Relaxed structures from a DFT study of N on O's site next to Ti on Zr's site in ZrO2 (P21/c); on the O site with 3 Zr at a mean 2.09 Å

They can include metastable forms, forms that only their symmetry keeps from distorting, and reference structures, such as a clean host or a free molecule. Many lattices were held, and may come from another functional. Learned potentials proposed many of the starting structures, and made any amorphous part.

A supercell with the defect (1 N, 95 O, 1 Ti and 47 Zr atoms, net moment 1 μB), relaxed in HSE06:
144
Lattice="-4.2917 -10.4497 -5.2508 4.2917 -10.4497 5.2508 -11.1685 5.2249 5.2802" pbc="T T T"
Zr -3.391 -10.231 -3.728
O -4.952 -9.108 -2.751
O -4.499 -11.793 -2.495
O -4.49 -6.567 -2.495
O -2.619 -14.776 -1.832
O -7.77 -9.559 -1.828
O -2.62 -9.545 -1.839
O -2.65 -4.22 -1.791
Zr -6.059 -10.667 -1.517
Zr -6.054 -5.43 -1.519
Zr -3.81 -13.28 -1.088
Zr -8.962 -8.062 -1.089
Zr -3.817 -8.058 -1.098
O -2.101 -17.397 -0.795
O -7.254 -12.161 -0.785
O -2.104 -12.161 -0.78
O -12.42 -6.932 -0.765
O -7.258 -6.941 -0.782
O -2.118 -6.911 -0.778
O -0.217 -19.62 -0.13
O -5.378 -14.405 -0.114
O -0.227 -14.402 -0.125
O -10.536 -9.179 -0.106
O -5.375 -9.181 -0.12
O -0.232 -9.182 -0.123
O -10.541 -3.949 -0.099
O -5.357 -3.931 -0.147
O -0.243 -3.946 -0.13
O -4.925 -11.718 0.139
O -10.084 -6.492 0.145
O -4.934 -6.49 0.13
O -3.086 -3.523 0.744
O -3.049 -13.96 0.803
O -8.2 -8.742 0.803
O -3.043 -8.736 0.793
O -13.359 -3.503 0.824
O -8.193 -3.52 0.803
Zr -1.343 -18.061 1.105
Zr -1.326 -12.852 1.132
Zr -6.489 -12.839 1.113
Zr -11.646 -7.613 1.124
Zr -6.496 -7.617 1.111
Zr -1.336 -7.622 1.11
Zr -11.658 -2.377 1.139
Zr -6.466 -2.392 1.094
Zr -1.37 -2.406 1.109
Zr -4.245 -15.451 1.536
Zr 0.884 -15.436 1.52
Zr 0.914 -10.253 1.537
Zr -9.401 -10.229 1.543
Zr -4.23 -10.231 1.545
Zr -9.398 -4.996 1.545
Zr -4.251 -5.007 1.519
Zr 0.907 -4.999 1.529
Zr -4.256 0.217 1.522
O -2.533 -16.569 1.839
O -2.523 -11.354 1.848
O -2.536 -6.127 1.843
O -2.535 -0.898 1.809
O -7.695 -11.358 1.858
O -12.852 -6.124 1.862
O -7.693 -6.127 1.85
O -7.687 -0.904 1.854
O -0.661 -14.362 2.507
O -5.815 -14.332 2.517
O -10.966 -9.107 2.524
O -5.806 -9.114 2.512
O -0.645 -9.127 2.51
O -10.964 -3.874 2.528
O -5.808 -3.891 2.502
O -0.661 -3.894 2.506
O -5.813 1.341 2.515
O -5.36 -17.019 2.765
O -0.205 -11.875 2.785
O -10.515 -11.792 2.773
O -5.359 -11.794 2.77
O -10.52 -6.566 2.778
O -5.359 -6.576 2.76
O -0.206 -6.579 2.754
O -10.527 -1.336 2.788
O -5.354 -1.346 2.761
O -8.631 -14.767 3.435
O -3.484 -14.777 3.428
O -8.633 -9.551 3.432
O -3.464 -9.557 3.428
O 1.676 -9.576 3.438
O -8.634 -4.331 3.442
O -3.467 -4.311 3.403
O -8.635 0.897 3.44
Zr -6.922 -15.893 3.746
Zr -6.921 -10.669 3.744
Zr -1.733 -10.715 3.741
Zr -6.919 -5.453 3.74
Zr -1.77 -5.447 3.731
Zr -6.923 -0.226 3.741
Zr -12.079 -10.672 3.753
Zr -12.084 -5.451 3.76
Zr -12.072 -0.218 3.769
Ti 0.51 -13.381 4.169
Zr -9.823 -13.276 4.176
Zr -4.678 -13.286 4.173
Zr -9.828 -8.058 4.173
Zr -4.663 -8.071 4.157
Zr 0.475 -8.066 4.159
Zr -9.832 -2.842 4.18
Zr -4.673 -2.837 4.156
Zr -9.831 2.393 4.173
N 2.065 -12.211 4.39
O -2.977 -12.159 4.481
O -8.129 -12.146 4.503
O -8.114 -6.95 4.472
O -2.968 -6.933 4.475
O -8.126 -1.716 4.485
O -6.236 -9.181 5.143
O -1.087 -9.184 5.136
O -6.24 -3.954 5.137
O -10.945 -11.705 5.407
O -5.796 -11.72 5.406
O -0.621 -11.721 5.386
O -10.938 -6.498 5.415
O -5.784 -6.493 5.389
O -0.632 -6.497 5.383
O -10.948 -1.261 5.404
O -5.791 -1.27 5.391
O -10.981 3.953 5.388
O -3.904 -3.517 6.044
O -9.063 -8.736 6.068
O -3.909 -8.735 6.06
O 1.241 -8.731 6.05
O -9.078 -3.507 6.08
O -9.073 1.718 6.067
Zr -7.349 -7.616 6.367
Zr -2.199 -7.615 6.365
Zr -7.359 -2.389 6.37
Zr -5.099 -10.229 6.797
Zr -5.1 -5.003 6.785
O -8.51 -6.088 7.075
O -3.396 -6.122 7.105
O -8.553 -0.894 7.111
O -8.572 -11.322 7.151
O -6.677 -9.107 7.778
O -6.666 -3.877 7.768
O -6.209 -6.57 8.022
Zr -7.758 -5.42 8.982
